* otherwise H-passivated Si(110) surface, reaction SiH3CH3(g) → SiH2CH3* + H* (dissociative adsorption) at two bonded surface atoms (bare Ge and bare Ge), A = 1.25 nm² per surface cell: r2SCAN+rVV10 d(Si–Ge) at the TS (bond formed) 2.89 angstrom, d(H–Ge) at the TS (bond formed) 1.64 angstrom, TS bond length of the Si–H bond that is cleaved 1.85 angstrom, minimum possible magnitude of the imaginary frequency at the saddle point 274 cm^-1